Formula  Space group  Theory  Mean Bader basin volume (Ta) [Å³]  Mean Bader basin volume (Co) [Å³]  Mean Bader basin volume (Ni) [Å³]
Ta2CoNi6  C2/m  r2SCAN  12.6  11.6  11.8